First-principles data

- gallium zinc oxide (amorphous, 1 Ga per 2 Zn), O atom (neighbours Ga at 1.91 Å (which has 4 O), Zn at 2.01 Å (3 O), Zn at 2.01 Å (4 O), Zn at 2.01 Å (4 O); 2.94 Å from the defect) at an O vacancy holding one H (charge +1; as H on metal; the missing O was bonded to 1 Ga and 3 Zn; nearest metals Zn at 1.7 Å, Zn at 2.3 Å, Zn at 2.5 Å, Zn at 2.6 Å and Ga at 3.3 Å): LAK ΔSCF on r²SCAN geometries (remark: not checked against measurements; a learned potential made the glass; includes a lasting rearrangement of the glass; without the cell's charged background, about 0.2 eV higher per unit of positive charge) core-electron binding energy shift ΔCEBE of O 1s from the O mean in the defect-free film 0.18 eV
- amorphous InGaZnO_x (In/Ga/Zn molar ratio 3/1/2), O atom (neighbours Zn at 2.04 Å (which has 5 O), In at 2.10 Å (5 O), In at 2.18 Å (5 O), In at 2.28 Å (5 O); 2.36 Å from the defect) at an O vacancy (charge +2; the missing O was bonded to 4 In; nearest metals In at 2.3 Å, In at 2.4 Å, In at 2.5 Å, In at 2.6 Å and Ga at 3.5 Å): LAK ΔSCF on r²SCAN geometries (remark: not checked against measurements; a learned potential made the glass; without the cell's charged background, about 0.2 eV higher per unit of positive charge) core-electron binding energy shift ΔCEBE of O 1s from the O mean in the defect-free film 0.51 eV
- bare hexagonal La2O3(0001), surface O atom (bonded to 3 La, and to N of the adsorbate; 0.6 Å above the adsorbate-free surface's top heavy atom) beside reacted NF3 (split into NO (with O from the slab, on La and O) and 3 × F (on La)), coverage 0.83 per nm²: PBEsol ΔSCF on r²SCAN+rVV10 geometries (remark: its lab check passed, but had no case like this; the substrate's O line converged slowly; other products may be lower; a little less sure, as it converged slowly) O 1s core-level shift with respect to the substrate line 3.47 eV
- monoclinic-phase HfO2(010) capacitor with Mo(110) electrodes and 5.6 excess O atoms per nm², O atom (bonded to 3 Hf at 2.09 to 2.16 Å and 1 Ti at 2.32 Å; bonded to the added Ti; 4.3 Å into the monoclinic HfO2(010) from the electrode's outer plane) at Ti on Hf's site (3.2 Å into the monoclinic HfO2(010) from the electrode's outer plane) in a stack: r²SCAN ΔSCF (remark: atoms' shifts narrowly missed their lab check; one small model of the interface) O 1s CLS vs. the same atom with the defect absent -0.31 eV